Task: estimate the rev-vdW-DF2//r2SCAN+rVV10 result for EtSH adsorbed on fluorinated bixbyite Y2O3(111), with 3.1 bridging F per nm² (coverage 0.52 per nm², reacted: split into C2H5S (on Y) and H (on O), 1 S-H bond opened) (remark: not checked against measurements; other products may be lower).
Answer: reactive adsorption energy from the gas (negative if exothermic) -1.67 eV

Task: estimate the r2SCAN-D4//ωB97X-D3(BJ) result for the gas-phase dissociative ionization e⁻ + Ru(EtCp)Et → RuEt⁺ (rearranged) + EtCp + 2 e⁻ (remark: not checked against measurements).
Answer: thermochemical threshold at 0 K 10.86 eV

Q: What does r2SCAN+rVV10 give for Sr-doped tetragonal (P42/nmc) Hf₀.₅Zr₀.₅O₂ with Sr on 3.12% of cation sites and compensating vacancies on 1.56% of O sites (coherent with the (001) plane of the polar phase at -2% biaxial strain, in its own most stable orientation, one SQS supercell (Zr₁₆Hf₁₅SrO₆₃))?
A: The cell volume divided by the number of cation sites is 33.24 Å³ and the average biaxial film stress σf (compressive negative) is -4.0 GPa.

Q: What does r2SCAN+rVV10 give for a gain peak (mostly the antisymmetric C-H stretch of CH3 bonded to C; the lower in wavenumber of 2 such) in the infrared difference spectrum (after less before, reacting groups only, field normal to the surface, 20 cm-1 line width) of the step Hf(NEtMe)4 → Hf(NEtMe)3* + NEtMe* on clean Si(100)-p(2×2) with buckled dimers (cell area 1.2 nm²) (remark: the product may have lower forms)?
A: The harmonic vibrational frequency is 3072 cm^-1.

Task: estimate the ωB97X-D3(BJ) result for gaseous Co(CO)(NO)(SMe2) (name: carbonyl(dimethyl sulfide)(nitrosyl)cobalt).
Answer: zero point energy (ZPE) 2.532 eV

Task: estimate the r2SCAN+rVV10 result for CF₄ on p(2×2)-O/Ru(0001), 0.25 ML O in hcp hollows (not dissociated, surface concentration 0.99E14 cm-2).
Answer: Q_Bader(adsorbate), net -0.03 e and adsorption-induced work function change -0.26 eV

Task: estimate the harmonic transition-state theory on r2SCAN+rVV10//rev-vdW-DF2 result for the reaction AlH2Br* → AlH2* + Br* on Al-terminated Al3Ta(110) (remark: the same calculation in rev-vdW-DF2 missed its lab check on barriers).
Answer: 200 °C forward rate constant, log10(k/s⁻¹) 5.6, 300 °C forward rate constant, log10(k/s⁻¹) 6.9, 400 °C forward rate constant, log10(k/s⁻¹) 7.8, base-10 logarithm of the per-site reverse rate constant in s⁻¹ at 300 °C and unit coverages 11.1 and log10 of the reactive sticking coefficient at 300 °C 0.0

Q: What does r2SCAN+rVV10 give for bis(N,N'-diisopropylacetamidinato)manganese adsorbed on bare Cu(111) (not dissociated, surface concentration 0.67E14 cm-2) (remark: partly dissociated, with a bond stretched by over 18%)?
A: The length of the shortest adsorbate-to-surface Mn-Cu bond is 2.58 Å, the length of the shortest adsorbate-to-surface N-Cu bond is 2.08 Å, the largest-magnitude change in Mn-N bond length on adsorption (signed) is 1.189 Å, the largest-magnitude change in C-N bond length on adsorption (signed) is 0.067 Å and the largest C-C bond length change upon adsorption is 0.011 Å.

Q: What does LAK on r2SCAN geometries give for an O atom (neighbours In at 2.16 Å (which has 6 O), In at 2.16 Å (4 O), In at 2.19 Å (5 O), In at 2.34 Å (6 O); 3.25 Å from the defect) at an O vacancy (charge +1; the missing O was bonded to 1 In and 3 Zn; nearest metals In at 2.1 Å, Zn at 2.2 Å, Zn at 2.5 Å, Zn at 2.7 Å and Zn at 3.3 Å) in amorphous 3:1:1 indium-gallium-zinc oxide (remark: a learned potential made the glass; it may ionize in a larger cell; this form is never the stable one in HSE06)?
A: The s-like net spin within the atom's PAW radius is 0.008 electrons and the p-projected spin density integrated over the atomic PAW sphere is 0.040 electrons.

Task: estimate the DD-PBE0 result for an interstitial O2 molecule in amorphous In-Ga oxide (In:Ga = 1:2) (at a site beside a void where it rests at charge 0 as a triplet O2 molecule, with O bonded to no metal, and O bonded to no metal) (remark: a learned potential made the glass; not checked against measurements, and a related check on crystals missed; one site in one model; includes a lasting rearrangement of the glass).
Answer: transition level (−2/0) below Ec 1.05 eV, acceptor level (−1/0) below Ec 1.00 eV and double acceptor level (−2/−1) below Ec 1.09 eV

Q: What does PW6B95-D3(BJ)//ωB97X-D3(BJ) give for the reactant-side complex (gas-phase ligand exchange, NbF₅ + AlH(CH₃)₂ → NbHF₄ + Al(CH₃)₂F) (singlet state) (remark: not checked against measurements)?
A: The relative enthalpy ΔH at 298 K (isolated reactants taken as zero) is -99.4 kJ/mol.

Q: What does scalar-relativistic r2SCAN give for the Mg + P system (two neutral atoms in free space) (unrestricted formalism, lowest electronic state obtained)?
A: The expectation value of S² at a separation of 0.4 Å is 1.63, the expectation value of S² at a separation of 0.45 Å is 0.76, the expectation value of S² at a separation of 0.5 Å is 0.75, the expectation value of S² at a separation of 0.6 Å is 0.76, the expectation value of S² at a separation of 0.7 Å is 0.76 and the expectation value of S² at a separation of 0.8 Å is 0.76.

Q: What does transition-state theory on RPBE//r2SCAN+rVV10 give for the reaction O-AlMeCl* + H2O → O-AlCl(OH)* + CH4 (co-reactant's ligand exchange; following O-H* + AlMe2Cl → O-AlMeCl* + CH4; the grafted Al is bonded to one O and one OH of the surface) on amorphous InGaZnO4 with 6.9 OH per nm² (1.16 nm² cell) (remark: r2SCAN+rVV10 missed its lab check on barriers; a higher saddle may lie on the way; one patch of a glass that a learned potential made; other bonds change too; the barrier may be largely the molecule's release from another site)?
A: The log10 of the gas-surface reaction rate in s⁻¹ per free site at a reactant gas pressure of 1 Torr and 100 °C is -9.6, the log10 of the gas-surface reaction rate in s⁻¹ per free site at a reactant gas pressure of 1 Torr and 200 °C is -7.1, the log10 of the gas-surface reaction rate in s⁻¹ per free site at a reactant gas pressure of 1 Torr and 300 °C is -5.5, the log10 of the gas-surface reaction rate in s⁻¹ per free site at a reactant gas pressure of 1 Torr and 400 °C is -4.3, the log10 k (s⁻¹) for barrier crossing from the adsorbed state, 100 °C is -1.5 and the log10 k (s⁻¹) for barrier crossing from the adsorbed state, 200 °C is 1.6.

Task: estimate the harmonic transition-state theory on r2SCAN+rVV10//rev-vdW-DF2 result for the elementary step CHC* → C2* + H* at the Co/Si-terminated (100) surface of CoSi (remark: the same calculation in rev-vdW-DF2 missed its lab check on barriers; the slab's lower magnetic state isn't used).
Answer: 200 °C forward rate constant, log10(k/s⁻¹) 6.5, 300 °C forward rate constant, log10(k/s⁻¹) 7.6, 400 °C forward rate constant, log10(k/s⁻¹) 8.4 and base-10 logarithm of the per-site reverse rate constant in s⁻¹ at 300 °C and unit coverages 10.1

Task: estimate the r2SCAN on HSE06 geometries result for Feᵢ in m-HfO₂ (charge -1, spin 1/2, about C1 symmetry, nucleus: Hf with 7 O at 2.04 to 2.25 Å, 4.43 Å from the atom with the most spin).
Answer: Voronoi spin population of the atom 0.006 electrons

Task: estimate the HSE06 hybrid DFT result for TaC(001)/m-HfO₂(001)/TaC(001) stack with an interstitial O (2.6 Å from the terminating plane of the electrode at interface 1, density per area 7.5×10¹³ cm⁻²) (remark: one site in one model; the defect moves or rebonds away from this site; includes a wider rearrangement of the stack; only its sign was checked against measurements).
Answer: shift of the metal/oxide barrier for electrons (positive toward higher effective work function) 0.34 eV

Task: estimate the r2SCAN meta-GGA result for Mo (space group Im-3m) (in shear on (110) along [1-10], other stresses relaxed).
Answer: volume strain εV under 1.4% applied shear strain 0.0 %, volume strain εV under 3.5% applied shear strain 0.1 %, volume strain εV under 7% applied shear strain 0.2 %, volume strain εV under 10.5% applied shear strain 0.4 %, volume strain εV under 14% applied shear strain 0.7 % and volume strain εV under 15.8% applied shear strain 0.9 %

Task: estimate the PW6B95-D3(BJ)//ωB97X-D3(BJ) result for the gas-phase ligand exchange Ru(Me-amd)2(CO)2 + Al(CH3)3 → Ru(Me-amd)(CH3)(CO)2 + Al(Me-amd)(CH3)2 (Me-amd: N,N'-dimethylacetamidinate) (remark: not checked against measurements).
Answer: TS enthalpy at 298 K relative to separated reactants (singlet pathway, step 2 of 2) -80.9 kJ/mol

Q: What does r2SCAN+rVV10 give for an unsupported (001) nanosheet comprising 6 cationic layers of m-ZrO₂ (P21/c) (1 NH₃ adsorbed on each surface per 27 Å² cell) (remark: not checked against measurements)?
A: The mean d(M–NH₂) for surface NH₂ bonded to 2 cations is 2.28 Å, the average q_Bader of surface NH₂ bound to 2 cations is -0.59 e, the average surface M–O_2c bond length is 2.01 Å, the average Bader charge of surface O_2c is -1.26 e, the average surface M–O_3c bond length is 2.13 Å and the average Bader charge of surface O_3c is -1.33 e.

Q: What does PBE0-D3(BJ)/SMD//B3LYP-D4 with 12 explicit outer waters give for the aqueous equilibrium [WO4]²⁻ + H3PO4 + H2O ⇌ [WO2(HPO4)(OH)2(H2O)]²⁻ (ligand, in any protonation state: phosphate) (remark: not checked against measurements, and ωB97M-V/SMD's mean absolute error on binding constants is 1.8 log units)?
A: The decimal logarithm of the equilibrium constant K at 25 °C is 1.6.

Task: estimate the r2SCAN+rVV10 result for Nb_W–H_ad defect pair in a free-standing trigonal-prismatic (2H) WSe₂ monolayer (remark: the same atoms are lower as another defect; not checked against measurements).
Answer: formation energy when neutral (from bcc Nb, H2 gas and bcc W) -0.41 eV

Q: What does LAK ΔSCF on r2SCAN geometries give for a Zn atom (neighbours O at 1.94, 2.01, 2.05 and 2.06 Å; nearest metal Zn at 2.99 Å) in amorphous 1:2:1 indium-gallium-zinc oxide (quenched sample no. 2, free of defects) (remark: not checked against measurements; a learned potential made the glass)?
A: The EB(Zn 2p) − ⟨EB(Zn 2p, defect-free film)⟩ is 0.22 eV.

Q: What does rev-vdW-DF2 give for MoNF₄(ads) on β-Mo₂N(001) (Mo/N-term.)?
A: The adsorbate net charge from Bader charge analysis is -1.66 e, the change in work function due to adsorption of one adsorbate per 1.08 nm² is 1.38 eV and the wavenumber of the stiffest harmonic adsorbate mode is 878 cm^-1.

Q: What does r2SCAN+rVV10 give for one Kr atom in amorphous organosilicate dielectric (SiCOH) averaging 0.67 methyl groups per silicon atom (simulated as Si₂₇C₁₈O₄₅H₅₄) (at the transition state in the bottleneck of one simulation cell, centered 1.93 Å from the nearest atom of the unperturbed glass, shortest contact Kr···H 2.76 Å) (remark: the glass is a bond-switching model)?
A: The maximum guest harmonic frequency in the frozen-host approximation is 80 cm^-1 and the 2nd highest harmonic frequency from the guest-only partial Hessian is 70 cm^-1.

Task: estimate the RPBE-D3//r2SCAN+rVV10 result for Si(OEt)4 adsorbed on bare rutile TiO2(110) (coverage 0.87 per nm², reacted: split into SiC6H15O3 (on O and Ti) and C2H5O (on Ti), 1 Si-O bond opened) (remark: not checked against measurements; depends on the slab's thickness; other products may be lower).
Answer: reactive adsorption energy from the gas (negative if exothermic) -2.51 eV

Task: estimate the r2SCAN+rVV10 on rescaled rev-vdW-DF2 geometries result for atomic hydrogen adsorbed on the silicon-terminated (111) surface of NiSi₂ (2.0 H atoms per nm², energetically preferred site) (remark: the same calculation in rev-vdW-DF2 missed its lab check on pure metals).
Answer: adsorption energy per H atom with respect to H₂ gas (negative when exothermic) -0.43 eV

Task: estimate the HSE06 hybrid DFT result for freestanding 1T-SnSe₂ monolayer with one Sn vacancy (remark: the same atoms are lower as another defect; a charge is only barely stable; such values missed their lab check).
Answer: double donor level (+1/+2) above Ev 0.60 eV, double donor level (+1/+2) below Ec 0.92 eV, vacuum-aligned ε(+2/+1) -5.98 eV, donor level (0/+1) above Ev 0.61 eV, donor level (0/+1) below Ec 0.92 eV and vacuum-aligned ε(+1/0) -5.97 eV

Q: What does HSE06 on r2SCAN geometries give for an O atom (bonded to 3 In and 1 Zn; 3.44 Å from the defect) at an O vacancy holding one H (charge -1; as H on metal; the missing O was bonded to 3 In and 1 Zn; nearest metals In at 1.7 Å, Zn at 2.0 Å, Zn at 2.2 Å, Zn at 2.7 Å and Zn at 3.0 Å) in amorphous oxide of In and Zn in the atomic ratio 1:3 (remark: such values missed their lab check; a learned potential made the glass; it may ionize in a larger cell; metals trap two of the electrons, and in HSE06 such forms are almost never as stable as charge +1)?
A: The ¹⁷O C_Q is -1.94 MHz.

Task: estimate the r2SCAN meta-GGA result for In-site-doped InP (F-43m) with 3.1×10²⁰ Sn atoms per cm³ (1.56% of that sublattice) (periodic impurity array (q = 0), undoped r2SCAN+rVV10 latt. params., w/o SOC) (remark: not checked against measurements; the band is ill-defined at some k-points; the Fermi level is uncertain; the sampled k-points may miss some valleys).
Answer: εF − εc 0.852 eV

Task: estimate the HSE06 (relaxed in HSE06) result for molecular N₂ at an interstitial site in a-In-Ga-O (In:Ga atomic ratio 2:1) (at a site beside a void where it rests at charge 0 as an N2 molecule, with N bonded to Ga at 2.32 Å, and N bonded to In at 2.41 Å, Fermi level at the conduction band minimum, against N2 gas) (remark: a learned potential made the glass; not checked against measurements; without dispersion; one site in one model).
Answer: charged-state formation energy (q = 0) 2.42 eV

Q: What does r2SCAN with HSE06 band edges give for Clᵢ in LiNbO3-type LiTaO₃ (remark: a lower state may be missing; a further charge may be stable)?
A: The highest stable defect charge state is 5 e and the lowest charge state that is stable is -1 e.

Task: estimate the rev-vdW-DF2 result for the reaction Ta(N(CH3)2)3* → Ta(N(CH3)2)2* + N(CH3)2* on N-terminated ε-TaN(10-11).
Answer: dTS(Ta-N), breaking bond 2.78 Å, rigid-slab imaginary frequency at the first-order saddle point, given as a positive number 118 cm^-1, Bader charge on the adsorbate in the transition state (net) 0.26 e and ZPE(TS) − ZPE(reactant state) -0.03 eV